aluminium (Fm-3m, cubic), vacancy-mediated jump of one V solute atom into an adjacent vacant Al site, migration path of 2.83 Å, initial-to-final site vector (0, 0.5, 0.5) in crystal coordinates
functional: r²SCAN
remark: not checked against measurements; sensitive to the k-points; not relaxed in its magnetic state
migration energy E_m: 1.47 eV